Simulation summary

first intermediate in the aqueous acid hydrolysis of the Si-N bond of Si(NHSiH$_3$)(NH$_2$)$_2$-NH$_2$ (a cluster model of silicon nitride) with H$_3$O⁺, 3 further explicit waters, etchant at 1 mol/L, associative path; at this point: adduct | B3LYP-D4/C-PCM | Si-N bond distance (bond to the leaving group) 1.716 angstrom | angle between the newly formed bond and the leaving-group bond 88 °
Al$_2$O$_3$(0001) (α phase, clean surface), surface Al atom (bonded to 3 O, and to F of the adsorbate; 0.3 Å above the adsorbate-free surface's top heavy atom; one of 3 alike) beside intact adsorbed TiF4, at a coverage of 0.73/nm² | HSE06 ΔSCF on r2SCAN+rVV10 geometries (remark: its lab check passed, but had no case like this; partly dissociated, with a bond stretched by over 18%) | Al 2p3/2 binding energy shift relative to the substrate peak 0.53 eV
O vacancy with added 2 H near the interface of SiO2 on Si(001) (model 2), at a depth of 1.4 Å in amorphous SiO$_2$ from interface 1 | DFT (r2SCAN) (remark: one site in one model; not checked against measurements) | energy of passivation with H$_2$ molecules as the source or sink of atoms (E$_F$ midway between the Si VBM and CBM, negative if exothermic) -0.53 eV
an As vacancy with added 2 H near the interface of Al2O3 on As-terminated GaAs(001), 0.7 Å into the GaAs from interface 1, the upper As-terminated (001) face of GaAs against Al2O3 | DFT (r2SCAN) (remark: one site in one model; a metastable level in HSE06; the same calculation in HSE06 missed its lab check) | defect transition level (+1/0) above E$_V$ of GaAs 0.65 eV
AlN(10-10), with one NH2 on each top Al and one H on each top N, band of the symmetric N-H stretch of NH2 bonded to Hf (2 modes per cell) at the reacting site before the step N-H* + N-Hf(NH2)3* → (N)2Hf(NH2)2* + NH3 (earlier: HfCl4 binds at N-H and loses Cl as HCl, then NH3 replaces the grafted group's Cl with NH2, releasing HCl (three times)), 0.9 nm² cell | r2SCAN+rVV10 | harmonic wave number of the lowest-energy mode in the band 3483 cm⁻¹ | highest harmonic frequency in the band 3493 cm⁻¹
cubic zinc selenide, lithium dopant on a zinc site ($\mathrm{Li_{Zn}}$), energetically preferred configuration in each charge state | hybrid DFT (HSE06) (remark: not checked against measurements) | principal value of the isotropic elastic dipole tensor, P, for q = -1 and E$_F$ = E$_{VBM}$ (positive = expansive) -0.5 eV
bare β-Si3N4(0001), surface N atom (bonded to Si, and to C of the adsorbate; 1.3 Å above the adsorbate-free surface's top heavy atom) beside reacted CF4 (split into CF2 (on N) and 2 × F (on Si)), coverage 0.67 per nm² | r2SCAN ΔSCF on r2SCAN+rVV10 geometries (remark: its lab check passed, but had no case like this; the surface is metastable, as it has a lower form; other products may be lower) | N 1s core-level binding energy (CLBE, from the surface's pre-adsorption vacuum level, aligned to one measured peak) 404.16 eV | N 1s binding energy shift relative to the substrate peak 1.53 eV | N 1s core-level shift excluding final-state screening, relative to the same line of the substrate 0.56 eV | N 1s XPS shift due to final-state effects, measured from the substrate's own peak 0.97 eV
vanadium aluminum carbide (space group P6$_3$/mmc), vacancy-mediated manganese diffusion, replacing aluminum, with an aluminum-site vacancy as its partner | RPBE on r2SCAN geometries (remark: the same calculation in r2SCAN missed its lab check) | extrinsic diffusion activation energy (fixed vacancy concentration) 0.93 eV
SiH$_2$I$_2$ on Co/Si-terminated CoSi(100) with preadsorbed acac (2.6 nm⁻²), 1.56 nm² cell, acac: acetylacetonate | rev-vdW-DF2 (remark: this method missed its lab check on clean surfaces; it may split as it lands) | adsorption energy (negative values indicate binding) -1.10 eV
(10-10) face of bare ruthenium, ordered monolayer of the amine C6H7N (R-NH2 → RNH2*, R = phenyl), 2-molecule cell, 3.49 molecules/nm² | optB88-vdW on rev-vdW-DF2 geometries (remark: not checked against measurements; a ring has leant over, and binds through its carbons) | energy change per molecule on reaction of the gas with the uncoated surface (negative if energy is released) -1.71 eV
F adatom on Pt(111) | detailed balance with unit sticking on optB88-vdW//rev-vdW-DF2 (remark: the same calculation in rev-vdW-DF2 missed its lab check on binding energies) | log10 of the desorption rate constant in s⁻¹ at 200 °C -18.1 | log10 of the desorption rate constant in s⁻¹ at 300 °C -12.5 | log10 of the desorption rate constant in s⁻¹ at 400 °C -8.6
a-In–Ga–Zn–O with cation ratio In:Ga:Zn = 1:1:2, Ga atom (bonded to 4 O; 3.57 Å from the defect) at an O vacancy with one H 3.1 Å away (charge -1; as H on metal; the missing O was bonded to 2 Ga and 1 Zn; the metals nearest to the vacant site are In at 1.8 Å, Zn at 2.1 Å, Ga at 2.7 Å, In at 3.0 Å and Ga at 3.1 Å) | LAK on r2SCAN geometries (remark: such values missed their lab check; a learned potential made the glass; it may ionize in a larger cell; metals trap two of the electrons, and in HSE06 such forms are almost never as stable as charge +1) | ⁷¹Ga quadrupolar coupling constant C_Q 20.7 MHz
zinc-blende Si$_{0.5}$Ge$_{0.5}$, defect pair of a carbon dopant on a silicon site and a missing germanium atom ($\mathrm{C_{Si}}$–$\mathrm{v_{Ge}}$), ordered-alloy cell, N↑ − N↓ equivalent to 0 μB with defect charge 0 and 1 μB with defect charge -1 | DD-r2SCAN (remark: the same atoms are lower as another defect; the spin is unsure; may be a broken-symmetry spin state; the carrier changes its orbital on the way; such barriers missed their lab check, and real ones can be far lower) | Marcus activation energy for hole capture by the defect in charge state -1 0.04 eV
anatase titanium dioxide (space group I4$_1$/amd), palladium interstitial defect ($\mathrm{Pd_{i}}$), ground-state configuration along the migration path | hybrid DFT (HSE06) (remark: not checked against measurements) | lowest principal value of the elastic dipole tensor for q = +2, E$_F$ = E$_{VBM}$ (positive = expansive) 10.4 eV | elastic dipole tensor, middle principal component, q = +2, E$_F$ at VBM, positive if the defect expands the lattice 14.7 eV | largest principal value of the elastic dipole tensor in charge state +2 with the Fermi level at the VBM (positive for lattice expansion) 14.7 eV
reaction Ir(cod)(Cp)* → Ir(cyclo[CCHCHCHCH])(cod)* + H* on Ir(211), cod: 1,5-cyclooctadiene | RPBE//rev-vdW-DF2 (remark: the barrier may be far too high, as the path may not begin at the reactant's lowest pose; DFT didn't follow the whole path) | E$_{TS}$ − E(gas-phase reactant) 0.05 eV
single Sb adatom at a close-packed step on the Nb(110) surface | transition-state theory on RPBE with PBEsol's prefactor (remark: the same calculation in r2SCAN+rVV10 missed its lab check on barriers; the slab's magnetism may be an artefact; the prefactor is assumed, and may be tenfold off) | k$_{ex}$,down per path (T = 25 °C) 1.4 s⁻¹ | k$_{ex}$,down per path (T = 100 °C) 370 s⁻¹ | k$_{ex}$,down per path (T = 250 °C) 220000 s⁻¹ | k$_{ex}$,down per path (T = 400 °C) 7.6e+06 s⁻¹
monoclinic zirconia, gold dopant on a zirconium site ($\mathrm{Au_{Zr}}$), charge -2, spin 1/2, about C1 symmetry, nucleus: Zr with 7 O at 2.00 to 2.28 Å, 3.67 Å from the atom with the most spin | PBEsol on HSE06 geometries (remark: hardly checked against measurements for such a metal; the isotropic part is numerically unsure by about 3 MHz; the isotropic part lacks core polarization) | a$_{iso}$(⁹¹Zr) -7.33 MHz
three-coordinated Si bonded to one Ge, one O and one Si near the interface of HfO$_2$/SiO$_2$ on Si$_{0.5}$Ge$_{0.5}$(001) biaxially strained to Si, 0.7 Å into the Si0.5Ge0.5 from interface 1, the upper (001) face of Si0.5Ge0.5 against SiO2, total charge 0, reaction: Si• + NH3 → Si-NH2 + H | RPBE + transition-state theory with a kT/h prefactor (remark: one path at one site in one model; the released atom ends up bonded, not free; not checked against measurements) | common logarithm of the forward rate coefficient in s⁻¹, with zero-point correction, at 125 °C -20.7 | common logarithm of the forward rate coefficient in s⁻¹, with zero-point correction, at 400 °C -6.7 | log10 k$_r$ (s⁻¹, ZPE-corrected, T = 125 °C) -4.0 | log10 k$_r$ (s⁻¹, ZPE-corrected, T = 400 °C) 3.1
diamond cubic silicon, defect pair of substitutional platinum and a fluorine interstitial defect ($\mathrm{Pt_{Si}}$–$\mathrm{F_{i}}$), total magnetic moment 0 μB for q = +1 and 1 μB for q = 0, metastable configuration at q = 0 | DFT (r2SCAN) (remark: it has rearranged away from the named sites; such values missed their lab check) | emission FWHM at 0 K for hole capture in charge state 0 0.08 eV
reaction HI* → H* + I* on Mo(110) precovered with 2.3 acac per nm², 1.75 nm² cell, acac: acetylacetonate | harmonic transition-state theory on RPBE//rev-vdW-DF2 (remark: the layer rearranges into a higher form than its reference, and a lower one may exist; the layer has a lower arrangement that the search missed; the saddle is mainly another motion than the bond's breaking) | base-10 logarithm of the per-site reverse rate constant in s⁻¹ at 300 °C and unit coverages -12.1
interstitial H near the interface of HfO2 on GaN(0001), 1.3 Å into the amorphous HfO2 from interface 1, the Ga face, (0001), of GaN against HfO2, bonded to 1 O at charge +1, bonded to 2 Hf at charge -1 | TASK (remark: one site in one model; includes a wider rearrangement of the stack; not converged with the cell's size; the same calculation in HSE06 missed its lab check) | defect transition level (+1/-1) above E$_V$ of GaN 2.69 eV
magnesium- and titanium-codoped wurtzite GaN, with 16.7% and 16.7% of cation sites occupied, respectively, (0001) film, equibiaxial strain +2%, one SQS realization (Ga$_{32}$Mg$_8$Ti$_8$N$_{48}$), single polarization domain | DFT (r2SCAN) (remark: not checked against measurements) | elastic constant C$_{11}$ 276 GPa | elastic constant C$_{12}$ 107 GPa | elastic constant C$_{13}$ 100 GPa | elastic constant C$_{33}$ 246 GPa | elastic constant C$_{44}$ 87 GPa
polar orthorhombic (Pca21) HfO2 with Y on 6.25% of the cation sites and compensating vacancies on 1.56% of the O sites, (001) film at -1% biaxial strain, one quasi-random Hf30Y2O63 cell, uniform polarization reversal through the tetragonal structure | r2SCAN+rVV10 | volume per cation site (TS) 32.99 Å3 | theoretical bandgap (at the transition state) 4.2 eV
the reaction NH2* + O* → NH* + OH* on Si-terminated Mo5Si3(110) | harmonic transition-state theory on RPBE//rev-vdW-DF2 | log10 of the forward rate constant in s⁻¹ at 200 °C, per site at unit coverages -5.2 | log10 of the forward rate constant in s⁻¹ at 300 °C, per site at unit coverages -2.0 | log10 of the forward rate constant in s⁻¹ at 400 °C, per site at unit coverages 0.2 | base-10 logarithm of the per-site reverse rate constant in s⁻¹ at 300 °C and unit coverages 2.2
aluminum (space group Fm-3m), pair of substitutional copper atoms on the Al sublattice, 108-site supercell, pair separation 4.86 Å, lattice-site separation 4.88 Å, 2 common host neighbors | RPBE on rescaled r2SCAN geometries (remark: the same calculation in r2SCAN missed its lab check on indium's pairs in Cu and Ag; may not be converged with the k-mesh) | binding energy of the complex (positive if association is favoured) 0.001 eV
interstitial-type H defect near the boundary of non-crystalline Al$_2$O$_3$ on non-crystalline SiO$_2$, amorphous Al$_2$O$_3$ layer, 1.5 Å away from interface 1, bonded to 1 oxygen when the charge is +1 and to 2 aluminum when it is -1, Fermi level at the top of the valence band of amorphous Al$_2$O$_3$, with respect to H$_2$ molecules | HISS (remark: one site in one model; the H stays a proton, with its electrons on the stack's own atoms; not checked against measurements) | formation energy of the 0 charge state 2.39 eV
Al2SbAs (space group P-4m2), Cr on Al's site, an ordered alloy | DD-RSH-CAM (remark: this method missed its lab check on levels) | emission FWHM at 300 K for hole capture in charge state -1 0.25 eV
CH3 adsorbed on Al/Ni-terminated NiAl(110) precovered with 3.2 Al(CH3) per nm², 0.94 nm² cell | RPBE//rev-vdW-DF2 (remark: the same calculation in rev-vdW-DF2 missed its lab check on clean surfaces) | adsorption energy (negative values indicate binding) -1.14 eV | ΔΔE_ads vs. clean surface (positive = weaker binding) -0.02 eV
amorphous In-Zn oxide (In:Zn = 1:2), O atom (neighbours Zn at 1.97 Å (which has 4 O), In at 2.07 Å (5 O), Zn at 2.10 Å (5 O), Zn at 2.41 Å (4 O); 2.37 Å from the defect) at an O vacancy (charge +2; the missing O was bonded to 2 In and 2 Zn; nearest metals Zn at 2.3 Å, Zn at 2.3 Å, In at 2.7 Å, In at 3.0 Å and Zn at 3.0 Å) | r2SCAN with a full core hole (remark: such values missed their lab check; a learned potential made the glass) | change in oxygen K-edge X-ray absorption onset energy from that of the same atom without the defect -0.36 eV | ΔE$_{centroid}$ (O K-edge XAS, relative to the same atom without the defect) -0.24 eV
cleavage of AlF$_2$* into AlF* + F* on a D0₂₃ ZrAl$_3$(110) slab terminated by Al | harmonic transition-state theory on r2SCAN+rVV10//rev-vdW-DF2 (remark: the same calculation in rev-vdW-DF2 missed its lab check on barriers) | decadic logarithm of the forward rate coefficient in s⁻¹ at 200 °C 6.3 | decadic logarithm of the forward rate coefficient in s⁻¹ at 300 °C 7.5 | decadic logarithm of the forward rate coefficient in s⁻¹ at 400 °C 8.3 | base-10 logarithm of the per-site reverse rate constant in s⁻¹ at 300 °C and unit coverages 9.6
reaction 2 Ni(PF3)4(g) + 3 Al(C2H5)3(g) → Ni2Al3(s) + 8 PF3(g) + 9 C2H4(g) + 9/2 H2(g) | ωB97M(2) with measured sublimation enthalpies and rev-vdW-DF2's formation energy of the solid (remark: the same calculation in ωB97M-V missed its lab check) | enthalpy of reaction at 298 K 11.90 eV
monoclinic hafnium oxide, defect pair of an aluminum dopant on a hafnium site and a copper interstitial defect ($\mathrm{Al_{Hf}}$–$\mathrm{Cu_{i}}$), charge +3, spin 1/2, about C1 symmetry, nucleus: Hf with 7 O at 2.01 to 2.31 Å, 2.14 Å from the atom with the most spin | DD-PBE0 on HSE06 geometries | ∫(ρ↑ − ρ↓) dV over the atom's Voronoi cell -0.012 electrons